With r²SCAN, we obtain for HfScMg [P3m1, no. 156] (remark: doubtful) an intrinsic resistivity at 300 K of 139 μΩ-cm.

Calculations on PtY [Cmcm, no. 63] with r²SCAN yield an intrinsic resistivity at 300 K of 16 μΩ-cm.

Calculations on Mo2Nb3HfN6 [P3m1, no. 156] with PBEsol yield an intrinsic resistivity at 300 K of 63 μΩ-cm.

With r²SCAN, we obtain for Al5ZrTaTi [P4/mmm, no. 123] an intrinsic resistivity at 300 K of 18 μΩ-cm.

Calculations on AuSb [P63/mmc, no. 194] with PBEsol (remark: doubtful: two programs disagree under PBEsol) yield an intrinsic resistivity at 300 K of 13 μΩ-cm.

Calculations on LaCu [R-3m] (on the lattice of SrCu) with PBEsol yield an intrinsic resistivity at 300 K of 75 μΩ-cm.

With PBEsol, we obtain for Zn2Ni6N [Fm-3m, no. 225] an intrinsic resistivity at 300 K of 34 μΩ-cm.

With r²SCAN, we obtain for AlCuNi [Imm2, no. 44] (in the PtCuAl lattice) an intrinsic resistivity at 300 K of 10 μΩ-cm.